{"compound": "kesterite Cu₂ZnSnSe₄", "space_group": "No. 82", "system": "+2.25% biaxial strain parallel to (110), zero out-of-plane strain", "method": "DFT-r2SCAN", "mean distance to the closest neighbouring atom [Å]": 2.475, "shortest Sn–neighbor distance in the first coordination shell [Å]": 2.608, "longest Sn–neighbour distance in the first coordination sphere [Å]": 2.620}
{"compound": "Cd2Sn2S3Se", "space_group": "R-3m", "system": "on the lattice of Pb2Sn2S3Se", "method": "DFT-r2SCAN", "mean distance to the closest neighbouring atom [Å]": 2.949, "⟨d⟩ from the Cd site to its 6 NNs [Å]": 2.895}
{"compound": "AmOBr", "system": "isolated sheet, under an in-plane biaxial strain of +1.5%", "method": "DFT-PBEsol", "mean distance to the closest neighbouring atom [Å]": 2.591, "separation of the outermost nuclei along the surface normal [Å]": 5.546, "shortest O–neighbor distance in the first coordination shell [Å]": 2.290, "longest O–neighbour distance in the first coordination sphere [Å]": 2.290}
{"compound": "ScSbSe₃", "space_group": "No. 11", "system": "+1.6% biaxial strain parallel to (001), zero out-of-plane strain", "method": "HSE06+D3", "mean distance to the closest neighbouring atom [Å]": 2.672, "shortest Sc–neighbor distance in the first coordination shell [Å]": 2.695, "longest Sc–neighbour distance in the first coordination sphere [Å]": 2.841}
{"compound": "ZrTi₂S₃Se₃", "space_group": "No. 8", "system": "same cell size and shape as Hf₂ZrS₃Se₃", "method": "r²SCAN+D3(BJ)", "mean distance to the closest neighbouring atom [Å]": 2.507, "⟨d⟩ from the Ti site to its 6 NNs [Å]": 2.525}
{"compound": "LuHI₂", "space_group": "No. 194", "system": "[112̄0] axis strained by +1.6%, remaining dimensions unchanged", "method": "HSE06+D3", "mean distance to the closest neighbouring atom [Å]": 2.658, "shortest I–neighbor distance in the first coordination shell [Å]": 3.068, "longest I–neighbour distance in the first coordination sphere [Å]": 3.083}
{"compound": "La₂AsN", "space_group": "No. 123", "system": "[110] axis strained by +2.4%, remaining dimensions unchanged", "method": "DFT-r2SCAN", "mean distance to the closest neighbouring atom [Å]": 2.908, "shortest La–neighbor distance in the first coordination shell [Å]": 2.908, "longest La–neighbour distance in the first coordination sphere [Å]": 2.978}
{"compound": "Cs₆OSe₂", "space_group": "No. 164", "system": "same cell size and shape as Rb₆OSe₂", "method": "DFT-HSE06", "mean distance to the closest neighbouring atom [Å]": 2.923, "avg. 1NN shell distance (Cs site) [Å]": 2.751}
{"compound": "Ag₂CuAlTe₄", "space_group": "No. 82", "system": "same cell size and shape as Ag₂CuAlSe₄", "method": "DFT-r2SCAN", "mean distance to the closest neighbouring atom [Å]": 2.433, "⟨d⟩ from the Te site to its 4 NNs [Å]": 2.492}
{"compound": "Cu₇Ag", "space_group": "No. 187", "system": "+1.5% biaxial strain parallel to (101̄0), zero out-of-plane strain", "method": "DFT-r2SCAN", "mean distance to the closest neighbouring atom [Å]": 2.567, "shortest Cu–neighbor distance in the first coordination shell [Å]": 2.513, "longest Cu–neighbour distance in the first coordination sphere [Å]": 2.744}
{"compound": "InCuSn₈", "space_group": "No. 21", "system": "same cell size and shape as CuAuSn₈", "method": "DFT-r2SCAN", "mean distance to the closest neighbouring atom [Å]": 2.780, "⟨d⟩ from the In site to its 8 NNs [Å]": 3.039}
{"compound": "Pt₄Ru₅", "space_group": "No. 139", "system": "same cell size and shape as Ag₄Ru₅", "method": "DFT-r2SCAN", "mean distance to the closest neighbouring atom [Å]": 2.717, "⟨d⟩ from the Pt site to its 12 NNs [Å]": 2.835}
{"compound": "Ni₇Cu₂", "space_group": "No. 12", "system": "same cell size and shape as Pd₇Cu₂", "method": "DFT-r2SCAN", "mean distance to the closest neighbouring atom [Å]": 2.618, "⟨d⟩ from the Ni site to its 12 NNs [Å]": 2.707}
{"compound": "MgScTi₄Ni₆", "space_group": "No. 139", "system": "[110] axis strained by -2.4%, remaining dimensions unchanged", "method": "DFT-r2SCAN", "mean distance to the closest neighbouring atom [Å]": 2.533, "shortest Ni–neighbor distance in the first coordination shell [Å]": 2.451, "longest Ni–neighbour distance in the first coordination sphere [Å]": 3.022}
{"compound": "C10H4N2S2", "space_group": "P-1", "system": "+1% biaxial strain in the (010) plane, other dimensions held", "method": "HSE06+D3", "mean distance to the closest neighbouring atom [Å]": 1.235, "shortest N–neighbor distance in the first coordination shell [Å]": 1.158, "longest N–neighbour distance in the first coordination sphere [Å]": 1.158}
{"compound": "Rh4CoSi2", "space_group": "R-3m", "system": "spins 120° spiral", "method": "DFT-PBEsol", "mean distance to the closest neighbouring atom [Å]": 2.434}